{"formula": "Fe_Pd in a penta-PdSe2 single layer without substrate", "xc": "HSE06", "remark": "a hybrid suits the metal reservoir poorly; a lower bound, as the guest's own compounds aren't counted; not checked against measurements", "formation energy when neutral (Se-rich, with Fe from bcc Fe) [eV]": -0.52, "formation energy when neutral (Pd-rich, with Fe from bcc Fe) [eV]": 0.78}
{"formula": "rhenium atom replacing tin in a free-standing 1T-SnS2 monolayer", "xc": "rev-vdW-DF2", "remark": "not checked against measurements", "formation energy when neutral (from hcp Re and α-Sn) [eV]": 0.75}
{"formula": "iron atom replacing platinum in a free-standing 1T-PtS2 monolayer", "xc": "HSE06", "remark": "a hybrid suits the metal reservoir poorly; not checked against measurements", "formation energy when neutral (from bcc Fe and fcc Pt) [eV]": 0.81}
{"formula": "Lu on Mo's site in free-standing monolayer 2H-MoS2", "xc": "r²SCAN+rVV10", "remark": "not checked against measurements", "formation energy when neutral (from hcp Lu and bcc Mo) [eV]": 0.66}
{"formula": "atomic titanium adsorbed on suspended monolayer 2H-WSe2 subjected to 2% equibiaxial tension", "xc": "HSE06", "remark": "not checked against measurements", "formation energy when neutral (from hcp Ti) [eV]": 2.19}
{"formula": "Al adatom at the S surface of suspended single-layer Janus 2H-WSSe", "xc": "HSE06", "remark": "depends on the cell's size; not checked against measurements", "formation energy when neutral (from fcc Al) [eV]": 2.35}
{"formula": "Cr_Mo with adjacent adsorbed H in monolayer 2H-MoTe2 without substrate", "xc": "r²SCAN+rVV10", "remark": "the same atoms are lower as another defect; not checked against measurements", "formation energy when neutral (from bcc Cr, H2 gas and bcc Mo) [eV]": 1.63}
{"formula": "NO on P's site in free-standing monolayer phosphorene", "xc": "HSE06", "remark": "not checked against measurements", "formation energy when neutral (from N2 gas, O2 gas and black P) [eV]": -1.57, "formation energy when neutral (with P from the monolayer itself and the rest from the elements) [eV]": -1.56}
{"formula": "interstitial H inside the layer in free-standing monolayer 1T-ZrSe2", "xc": "rev-vdW-DF2", "remark": "depends on the cell's size; the same atoms are lower as another defect; not checked against measurements", "formation energy when neutral (from H2 gas) [eV]": 0.97}
{"formula": "Fe on B's site in free-standing monolayer h-BN", "xc": "r²SCAN+rVV10", "remark": "depends on the cell's size; a lower bound, as the guest's own compounds aren't counted; not checked against measurements", "formation energy when neutral (B-rich, with Fe from bcc Fe) [eV]": 6.12, "formation energy when neutral (N-rich, with Fe from bcc Fe) [eV]": 3.44}
{"formula": "single In adatom on a freestanding 1T-SnSe2 monolayer", "xc": "rev-vdW-DF2", "remark": "depends on the cell's size; not checked against measurements", "formation energy when neutral (from solid In) [eV]": -0.32}
{"formula": "Ti_W defect in freestanding single-layer 2H-WS2 at −2% biaxial strain", "xc": "rev-vdW-DF2", "remark": "not checked against measurements", "formation energy when neutral (from hcp Ti and bcc W) [eV]": -0.06}
{"formula": "substitutional Mg on the Mo site in freestanding 2H-MoSe2 monolayer", "xc": "rev-vdW-DF2", "remark": "not checked against measurements", "formation energy when neutral (from hcp Mg and bcc Mo) [eV]": 2.95}
{"formula": "CO at the Se site of a free-standing CdI2-type (1T) PtSe2 monolayer", "xc": "r²SCAN+rVV10", "remark": "depends on the cell's size; not checked against measurements", "formation energy when neutral (from graphite, O2 gas and solid Se) [eV]": 0.37}
{"formula": "substitutional F on the S site in a freestanding puckered SnS monolayer", "xc": "rev-vdW-DF2", "remark": "a carrier spreads over the cell; its spin or shape changed in this method; a lower bound, as the guest's own compounds aren't counted; not checked against measurements", "formation energy when neutral (Sn-rich, with F from F2 gas) [eV]": -2.31, "formation energy when neutral (S-rich, with F from F2 gas) [eV]": -1.48}
{"formula": "F on S's site in free-standing monolayer GeS (puckered)", "xc": "rev-vdW-DF2", "remark": "a lower bound, as the guest's own compounds aren't counted; not checked against measurements", "formation energy when neutral (Ge-rich, with F from F2 gas) [eV]": -1.67, "formation energy when neutral (S-rich, with F from F2 gas) [eV]": -1.21}